DFT results

Q: What does r²SCAN give for Zn₈Zr₃Sc in R3m?
A: The mean Bader basin volume (Sc) is 12.3 Å³, the mean Bader basin volume (Zr) is 17.3 Å³ and the mean Bader basin volume (Zn) is 16.9 Å³.

Task: estimate the r²SCAN result for Sn₇Ru₂Sr₃ in Cmmm.
Answer: mean Bader basin volume (Sr) 19.9 Å³, mean Bader basin volume (Ru) 24.4 Å³ and mean Bader basin volume (Sn) 30.4 Å³